First-principles data

At the r²SCAN+rVV10 level, SrLu₂S₄ (Cmcm) shows a formation energy per atom of -2.42 eV/atom.

According to r²SCANh, NbSb₃₁O₄₈ (P1) has a formation energy per atom of -1.40 eV/atom.

According to DFT (LDA), ordered Zr₃Si₂Se₀.₂₅S₀.₇₅ (P-1) has a formation energy per atom of -1.23 eV/atom.

According to r²SCAN+rVV10, the (001) surface of ordered Mg₀.₂₅Cd₀.₇₅Te (I-42m) has a surface formation energy of 0.45 J/m².

According to r²SCAN+U, at the ground state's structure, SrAl₂S₄ (I422) has an estimated E_C − E_5d(Ce³⁺) of 1.87 eV.

At the r²SCAN+D4 level, CuSb₂Te (R-3m) shows a ρ of 6.45 g/cm3 and a N(E_F) of 0.427 per eV per atom.

At the DFT-r2SCAN level, a neutral O vacancy (V_{O}) in LaMnTi₂O₆ (Pmc2₁) shows a total magnetic moment difference (cell with one vacancy minus perfect cell) of 0.00 μB.

According to DFT-r2SCAN, the (110) surface of MgNiIr5CdB2 (P42/mnm) has a work function φ of 4.75 eV.

At the r²SCAN+rVV10 level, HoInS₂ (R-3m) shows a ρ of 5.73 g/cm3 and an E_hull (compound itself excluded from the hull) of 65 meV/atom.

According to r²SCAN+rVV10, Pd2Te7 (R-3) has a net magnetization of 0.00 μ_B/atom.

At the DFT-r2SCAN level, the (210) surface of beta-FeB shows a non-dissociative NH₃ adsorption energy with the r2SCAN functional of -0.98 eV.

According to DFT-PBEsol, Ag₂Pd₂O₇ (Fd-3m) has a formation energy per atom of -0.26 eV/atom.

At the r²SCAN+rVV10 level, CsTa₇Mo₆N₁₈ (P-62m) shows a net magnetization of 0.00 μ_B/atom.

According to DFT-r2SCAN, Pt2Hf7N6 (P-3m1) has a net magnetization of 0.00 μ_B/atom.

At the DFT-r2SCAN level, the (-122) surface of Y2MgNSe2F (P-1) (remark: on (−122), next to N and Y) shows a dissociative adsorption barrier of gas-phase H₂ (r2SCAN) of 0.19 eV, a dissociation barrier of adsorbed H₂ (r2SCAN) of 0.36 eV, a r2SCAN TS energy for H₂ dissociation relative to the gas-phase molecule and clean surface of 0.19 eV and an E_ads(dissociated H₂, adjacent fragments, r2SCAN) of -0.29 eV.

According to DFT-r2SCAN, Zr₄Co₇Sn₄ (I-42m) has a ρ of 8.60 g/cm3, an E_hull (compound itself excluded from the hull) of 20 meV/atom, an atomisation energy per atom of 4.98 eV/atom and a N(E_F) of 0.44 per eV per atom.

According to DFT-r2SCAN, Cu7Se4 (I41/amd) has a formation energy per atom of -0.14 eV/atom.

According to DFT-PBEsol, TaMo4C5 (P63/mmc) has a B_0 of 361 GPa.

At the DFT-HSE06 level, In2P3N7 (C2/c) shows a theoretical band gap of 2.29 eV.

At the r²SCAN+rVV10 level, Y₄GaS₃ (I4/mmm) shows a net magnetization of 0.00 μ_B/atom.

According to DFT-r2SCAN, Sc₃Ga₄TiO₁₂ (P-1) has a ρ of 4.67 g/cm3, an E_hull (compound itself excluded from the hull) of 34 meV/atom and an atomisation energy per atom of 5.98 eV/atom.

According to r²SCAN+rVV10, PtSiS (Pca2₁) has a B_0 of 162 GPa.

According to DFT-r2SCAN, Sr₃ONF (Imm2) has a formation energy per atom of -2.36 eV/atom.

According to DFT-HSE06, SrLaInSeS₃ (Pnma) has a theoretical band gap of 2.43 eV.

According to DFT-HSE06, ScSe₂ (C2/m) has a theoretical lowest direct bandgap of 1.70 eV and a theoretical band gap in the presence of spin-orbit coupling of 0.89 eV.

According to DFT-r2SCAN, CaIr₂Al₂ (I4/mmm) has an atomic volume of 18.1 Å3/atom.

At the r²SCAN+rVV10 level, Cd₂In₂Se₅ (P2₁) shows an atomic volume of 28.4 Å3/atom.

At the DFT-r2SCAN level, ScPt₂ (I4₁/amd) shows a formation energy per atom of -1.22 eV/atom.

At the DFT-r2SCAN level, interstitial H in Ti3TaN4 (Pm-3m) shows a single-atom hydrogen binding energy in the host of -2.12 eV, a volume change on inserting one H atom of 4.4 Å³ and a net spin moment change of the simulation cell after inserting one hydrogen atom of 0.00 μB.

According to r²SCAN+rVV10, Li4CuGa2SbS8 (Pmn21) has a formation energy per atom of -0.96 eV/atom.

According to DFT-PBEsol, CoGa (P2₁3) has a formation energy per atom of -0.24 eV/atom. In the lab, CoGa (B2, Pm-3m) shows a formation enthalpy of -71 kJ/mol.

At the r²SCAN+rVV10 level, NaSb₂Te₂ (Immm) shows a formation energy per atom of -0.38 eV/atom.